Calculated properties

When a Si vacancy with added 3 H near the interface of SiO2 on the polar faces of 4H-SiC (in the 4H-SiC, 0.7 Å away from interface 1 with SiO₂, Si face (0001)) is calculated with DFT-HSE06 (remark: one site in one model; the defect moves or rebonds away from this site; includes a wider rearrangement of the stack; not checked against measurements), the binding energy (positive if bound) relative to 3 free H atoms (charge +1 before and after) is 9.15 eV, the binding energy (positive if bound) relative to 3 free H atoms (charge 0 before and after) is 11.41 eV, the binding energy (positive if bound) relative to 3 free H atoms (Fermi level at the VBM of 4H-SiC) is 8.02 eV and the binding energy (positive if bound) relative to 3 free H atoms (Fermi level at mid-gap of 4H-SiC) is 10.76 eV.